[r2SCAN+rVV10//rev-vdW-DF2] the reaction Rh(C2H4)(acac)* → Rh(C2H4)* + acac* on Rh(111), acac: acetylacetonate (remark: this method puts whole depositions too far uphill; the slab's lower magnetic state isn't used): reaction energy with each species adsorbed separately = 0.08 eV